Calculated properties

Within r2SCAN, the (101) surface of Ti3Pt5 in Ibam (ending in TiPt over TiPt3) is found to have a surface energy σ of 2.02 J m⁻². The (20-1) surface of NbSb2 in C2/m (ending in Sb over Sb and Nb) was studied in r2SCAN, where its surface energy σ equals 0.79 J m⁻². Within r2SCAN, a (11-20)-oriented wurtzite MnS surface (outermost layer MnS, subsurface MnS) is found to have a surface energy σ of 0.61 J m⁻². The (112) surface of Mn2Ni3Pt3 in Pmmm (ending in Mn2Ni3Pt3 over Mn2Ni3Pt3) was studied in r2SCAN, where its surface energy σ equals 1.88 J m⁻². Within r2SCAN+U, a (010)-oriented Mo2Ni3O11Se surface in P-1, No. 2 (outermost layer Ni3O8, subsurface 2 Mo) is found to have a surface energy σ of 0.55 J m⁻². a (001)-oriented AlDy2Ni2 surface in Immm, No. 71 (outermost layer Dy, subsurface Ni2Al) was studied in r2SCAN, where its surface energy σ equals 1.28 J m⁻². Within r2SCAN, the (10-10) surface of YNb3S6 in P63/mcm (ending in NbS2 over YNbS2) is found to have a surface energy σ of 1.32 J m⁻². a (10-11)-oriented Ru4SbZr3 surface in R-3m, No. 166 (outermost layer a half layer of Sb, subsurface Ru) was studied in r2SCAN, where its surface energy σ equals 1.88 J m⁻².